r2SCAN+rVV10//rev-vdW-DF2 run on the reaction Mo((CH3)3CN)2(N(CH3)2)2* → Mo((CH3)3CN)(N(CH3)2)2* + (CH3)3CN* on Mo(321) precovered with 3.0 N(CH3)2 per nm², 1.67 nm² cell (remark: the same calculation in rev-vdW-DF2 missed its lab check on clean surfaces' barriers; the saddle has no imaginary mode on a rigid slab; any barrier to entering the layer is left out) finished: energy of the transition state relative to the gas-phase reactant = -0.05 eV
rev-vdW-DF2 run on the reaction Ru(dmbd)(CO)3* → Ru(CO)3* + dmbd* on Ru(10-15) precovered with 5.9 NH per nm², 1.69 nm² cell, dmbd: 2,3-dimethylbutadiene (remark: this method missed its lab check on clean surfaces' barriers; the layer rearranges into a higher form than its reference, and a lower one may exist; the search may have missed a lower arrangement of the layer) finished: energy of the transition state relative to the gas-phase reactant = -2.26 eV
rev-vdW-DF2 run on reaction NiCp2* → Ni(cyclo[CCHCHCHCH])(Cp)* + H* on Ni/Si-terminated NiSi(111) precovered with 3.9 I per nm², 1.54 nm² of surface per periodic cell (remark: this method missed its lab check on clean surfaces' barriers; any barrier to entering the layer is left out) finished: energy of the transition state relative to the gas-phase reactant = -0.46 eV
rev-vdW-DF2 run on reaction Al(Cp)* → Al* + (Cp)* on Al-terminated NiAl(100) (remark: this method missed its lab check; the barrier may be far too high, as the path may not begin at the reactant's lowest pose) finished: energy of the transition state relative to the gas-phase reactant = -1.98 eV